Q: What does r²SCAN give for Mo_i in amorphous Zr$_2$Al$_2$O$_7$ (averaged over the lowest-energy site in each cell) (remark: not checked against measurements; a learned potential made the glass)?
A: The charge-state transition level (+5/+4) referenced to the VBM is 1.28 eV.

Q: What does DD-r2SCAN give for the Ge$_{\mathrm{La}}$–Ge$_{\mathrm{La}}$ complex in hexagonal La$_2$O$_3$ (most stable configuration of each charge state) (remark: the pair may not be bound; not checked against measurements)?
A: The charge-state transition level (+2/0) referenced to the VBM is 3.41 eV, the pressure coefficient of the (+2/0) transition level relative to the valence band maximum is -6 meV/GPa and the d[E$_C$ − ε(+2/0)]/dP is 9 meV/GPa.

Task: estimate the r2SCAN+rVV10 with HSE06 band edges result for the point defect Co$_{\mathrm{Mo}}$ in 2H-MoSe$_2$ (space group #194) (remark: less sure for a partly filled d or f shell; this method missed its lab check).
Answer: charge-state transition level (+1/0) referenced to the VBM 0.26 eV, charge-state transition level (+1/0) under the CBM 1.13 eV, charge-state transition level (0/−1) referenced to the VBM 0.68 eV, charge-state transition level (0/−1) under the CBM 0.71 eV, charge-state transition level (−1/−2) referenced to the VBM 1.07 eV and charge-state transition level (−1/−2) under the CBM 0.32 eV

Q: What does DD-r2SCAN give for the Vac$_{\mathrm{O}}$–Ca$_{\mathrm{Ga}}$ complex in monoclinic Ga$_2$O$_3$ (Ga site with 4 O neighbours at a mean 1.84 Å and O site with 3 Ga neighbours at a mean 1.91 Å, magnetic moment 2 μ_B at q = +3 and 1 μ_B at q = +2)?
A: The charge-state transition level (+3/+2) referenced to the VBM is 1.10 eV and the charge-state transition level (+3/+2) under the CBM is 4.44 eV.